First-principles data

| formula | system | method | remark | result |
|---|---|---|---|---|
| a shorted capacitor of polar (Pca21) ZrO2 (001) between N-ended TiN(111) electrodes | 8 cation planes thick, rock-salt TiN strained to fit the film, abrupt single-domain model, polarization counted from cubic fluorite | r2SCAN+rVV10 | the same calculation in HSE06 missed its lab check; an electrode reconstructed | E$_{C}$ − E$_{F}$ at the interface that the polarisation points away from 2.39 eV; electron Schottky barrier height with polarization pointing toward the interface 3.98 eV; p-type Schottky barrier with polarisation pointing away from the interface 2.06 eV; p-type SBH (polarization into the interface) 0.47 eV |
| shorted metal-ferroelectric-metal structure of Pca2_1 ZrO$_{2}$(001) with Mo(110) as top and bottom electrodes | 8 cation planes thick, bcc Mo strained to fit the film, abrupt single-domain model, polarization counted from cubic fluorite, with 1 O added for each outermost cation at its top interface, polarized away from the top interface | TASK on r2SCAN+rVV10 geometries | the same calculation in HSE06 missed its lab check | E$_{C}$ − E$_{F}$ at the interface that the polarisation points away from 2.07 eV; electron Schottky barrier height with polarization pointing toward the interface 1.67 eV; p-type Schottky barrier with polarisation pointing away from the interface 3.04 eV; p-type SBH (polarization into the interface) 3.44 eV |
| a shorted capacitor of polar (Pca21) Hf0.5Zr0.5O2 (001) on Ti-ended TiN(111) and under Au(111) | 8 cation planes thick, ordered alloy, rock-salt TiN and fcc Au strained to fit the film, abrupt single-domain model, polarization counted from cubic fluorite, polarized away from the top interface | HSE06 band edges on the r2SCAN+rVV10 line-up | this method missed its lab check; the film became distorted at an interface | E$_{C}$ − E$_{F}$ at the interface that the polarisation points away from 2.76 eV; electron Schottky barrier height with polarization pointing toward the interface 0.82 eV; p-type Schottky barrier with polarisation pointing away from the interface 3.03 eV; p-type SBH (polarization into the interface) 4.96 eV |
| a shorted capacitor of tetragonal (P4mm) PbZr0.5Ti0.5O3 (001) between TiN(001) electrodes | 17 cation planes thick, ending in PbO, ordered alloy, rock-salt TiN strained to fit the film, abrupt single-domain model | LDA on r2SCAN+rVV10 geometries | the same calculation in HSE06 missed its lab check; the electrode is strained by up to 5.5%; sensitive to spin; a band edge is near the Fermi level in r2SCAN+rVV10, so carriers may spill into the film; electrons in the film probably pin an interface's barrier | E$_{C}$ − E$_{F}$ at the interface that the polarisation points away from 0.00 eV; electron Schottky barrier height with polarization pointing toward the interface 0.39 eV; p-type Schottky barrier with polarisation pointing away from the interface 2.33 eV; p-type SBH (polarization into the interface) 1.94 eV |
| (0001)-oriented wurtzite Al$_{0.67}$Sc$_{0.33}$N between short-circuited titanium-terminated TiN(111) electrodes | 8 cation planes thick, ordered alloy with zigzag chains of the rarer cation, rock-salt TiN strained to fit the film, single domain, with Y in place of all the outermost cations at its top interface, polarized away from the top interface | LDA on r2SCAN+rVV10 geometries | the same calculation in HSE06 missed its lab check; the electrode is strained by up to 5.6%; carriers spilled into the film in r2SCAN+rVV10, so barriers and fields reflect a pinned band edge, not the interface | E$_{C}$ − E$_{F}$ at the interface that the polarisation points away from -0.73 eV; electron Schottky barrier height with polarization pointing toward the interface 1.60 eV; p-type Schottky barrier with polarisation pointing away from the interface 3.72 eV; p-type SBH (polarization into the interface) 1.39 eV |
| short-circuited TiN(111)/Hf$_{0.5}$Zr$_{0.5}$O$_{2}$(001)/TiN(111) capacitor with a polar Pca2_1 film and Ti-terminated electrodes | 8 cation planes thick, ordered alloy, at +1% biaxial strain, rock-salt TiN strained to fit the film, abrupt single-domain model, polarization counted from cubic fluorite | PBEsol on r2SCAN+rVV10 geometries | the same calculation in HSE06 missed its lab check | E$_{C}$ − E$_{F}$ at the interface that the polarisation points away from 0.67 eV; electron Schottky barrier height with polarization pointing toward the interface 0.62 eV; p-type Schottky barrier with polarisation pointing away from the interface 3.38 eV; p-type SBH (polarization into the interface) 3.43 eV |
| shorted capacitor of tetragonal (P4mm) PbTiO3 (001) between Ru(0001) electrodes | 11 cation planes thick, ending in TiO2, hcp Ru strained to fit the film, abrupt single-domain model | PBEsol on r2SCAN+rVV10 geometries | the same calculation in HSE06 missed its lab check; a band edge is near the Fermi level in r2SCAN+rVV10, so carriers may spill into the film; electrons in the film probably pin an interface's barrier | E$_{C}$ − E$_{F}$ at the interface that the polarisation points away from 0.15 eV; electron Schottky barrier height with polarization pointing toward the interface 0.02 eV; p-type Schottky barrier with polarisation pointing away from the interface 1.54 eV; p-type SBH (polarization into the interface) 1.67 eV |
| shorted capacitor of tetragonal (P42/nmc) ZrO2 (100) between O-ended RuO2(100) electrodes | 8 cation planes thick, clamped to the polar phase's lattice, pseudocubic indices, fourfold axis in the plane along the polar phase's long axis, rutile RuO2 strained to fit the film, single domain | PBEsol on r2SCAN+rVV10 geometries | the same calculation in HSE06 missed its lab check; an electrode reconstructed; an interface reacted; sensitive to spin | electron barrier height averaged over both interfaces 2.25 eV; hole barrier height averaged over both interfaces 1.76 eV |
| shorted capacitor of polar (Pca21) Hf0.5Zr0.5O2 (001) on Ti-ended TiN(111) and under RuAl(110) | 8 cation planes thick, ordered alloy, rock-salt TiN and CsCl-type RuAl strained to fit the film, abrupt single-domain model, polarization counted from cubic fluorite, polarized away from the top interface | r2SCAN+rVV10 | the same calculation in HSE06 missed its lab check; the film became distorted at an interface | E$_{C}$ − E$_{F}$ at the interface that the polarisation points away from 1.52 eV; electron Schottky barrier height with polarization pointing toward the interface 0.37 eV; p-type Schottky barrier with polarisation pointing away from the interface 3.05 eV; p-type SBH (polarization into the interface) 4.19 eV |
| a shorted capacitor of tetragonal (P4mm) BaTiO3 (001) between Pt(001) electrodes | 17 cation planes thick, ending in BaO, at -3% biaxial strain, fcc Pt strained to fit the film, abrupt single-domain model | LDA on r2SCAN+rVV10 geometries | the same calculation in HSE06 missed its lab check | E$_{C}$ − E$_{F}$ at the interface that the polarisation points away from 0.30 eV; electron Schottky barrier height with polarization pointing toward the interface 0.55 eV; p-type Schottky barrier with polarisation pointing away from the interface 1.53 eV; p-type SBH (polarization into the interface) 1.28 eV |
| a shorted capacitor of polar (Pca21) Hf0.5Zr0.5O2 (001) between Si-ended CoSi2(001) electrodes | 8 cation planes thick, ordered alloy, fluorite-type CoSi2 strained to fit the film, abrupt single-domain model, polarization counted from cubic fluorite, with 1/2 N added for each outermost cation at its top interface, polarized away from the top interface | HSE06 band edges on the r2SCAN+rVV10 line-up | this method missed its lab check; the electrode is strained by up to 5.1% | E$_{C}$ − E$_{F}$ at the interface that the polarisation points away from 1.62 eV; electron Schottky barrier height with polarization pointing toward the interface 1.95 eV; p-type Schottky barrier with polarisation pointing away from the interface 4.12 eV; p-type SBH (polarization into the interface) 3.78 eV |
| short-circuited SrVO$_{3}$(001)/ZrO$_{2}$(001)/SrVO$_{3}$(001) capacitor with a polar Pca2_1 film and SrO-terminated electrodes | 8 cation planes, electrodes of cubic perovskite SrVO$_{3}$ strained to the film lattice, abrupt interfaces and one polar domain, P referenced to centrosymmetric cubic fluorite | PBEsol on r2SCAN+rVV10 geometries | the same calculation in HSE06 missed its lab check; the electrode is strained by up to 6.3%; sensitive to spin | E$_{C}$ − E$_{F}$ at the interface that the polarisation points away from 1.20 eV; electron Schottky barrier height with polarization pointing toward the interface 1.78 eV; p-type Schottky barrier with polarisation pointing away from the interface 2.63 eV; p-type SBH (polarization into the interface) 2.06 eV |
| short-circuited WSi$_{2}$(110)/wurtzite Al$_{0.86}$B$_{0.14}$N(0001)/WSi$_{2}$(110) capacitor | 8 cation planes thick, ordered alloy with zigzag chains of the rarer cation, tetragonal WSi2 strained to fit the film, single domain | TASK on r2SCAN+rVV10 geometries | the same calculation in HSE06 missed its lab check; an interface reacted | E$_{C}$ − E$_{F}$ at the interface that the polarisation points away from 3.87 eV; electron Schottky barrier height with polarization pointing toward the interface 3.30 eV; p-type Schottky barrier with polarisation pointing away from the interface 2.22 eV; p-type SBH (polarization into the interface) 2.79 eV |
| MFM capacitor at 0 V (ferroelectric: Pca21 Hf$_{0.5}$Zr$_{0.5}$O$_{2}$ (111), both electrodes: Ir (111)) | 6 cation planes thick, ordered alloy, fcc Ir strained to fit the film, abrupt single-domain model, polarization counted from cubic fluorite, with 1/2 O removed for each outermost cation at its top interface, polarized toward the top interface | PBEsol with a finer k-mesh on r2SCAN+rVV10 geometries | the same calculation in HSE06 missed its lab check | E$_{C}$ − E$_{F}$ at the interface that the polarisation points away from 1.78 eV; electron Schottky barrier height with polarization pointing toward the interface 1.69 eV; p-type Schottky barrier with polarisation pointing away from the interface 2.23 eV; p-type SBH (polarization into the interface) 2.32 eV |
| short-circuited TaN(111)/Hf$_{0.5}$Zr$_{0.5}$O$_{2}$(001)/TaN(111) capacitor with a polar Pca2_1 film and Ta-terminated electrodes | 8 cation layers thick, ordered alloy, rock-salt TaN strained to match the film, abrupt interfaces, single domain, polarization referenced to cubic fluorite, 1/2 extra F per outermost cation at the top interface, polarization pointing away from that interface | PBEsol with a finer k-mesh on r2SCAN+rVV10 geometries | the same calculation in HSE06 missed its lab check; an electrode reconstructed | E$_{C}$ − E$_{F}$ at the interface that the polarisation points away from 1.13 eV; electron Schottky barrier height with polarization pointing toward the interface 1.54 eV; p-type Schottky barrier with polarisation pointing away from the interface 2.92 eV; p-type SBH (polarization into the interface) 2.51 eV |
| shorted metal-ferroelectric-metal structure of Pca2_1 HfO$_{2}$(001) with W(110) as top and bottom electrodes | 8 cation planes thick, bcc W strained to fit the film, abrupt single-domain model, polarization counted from cubic fluorite, with 1 O added for each outermost cation at its top interface, polarized away from the top interface | PBEsol with a finer k-mesh on r2SCAN+rVV10 geometries | the same calculation in HSE06 missed its lab check | E$_{C}$ − E$_{F}$ at the interface that the polarisation points away from 1.79 eV; electron Schottky barrier height with polarization pointing toward the interface 2.04 eV; p-type Schottky barrier with polarisation pointing away from the interface 2.59 eV; p-type SBH (polarization into the interface) 2.35 eV |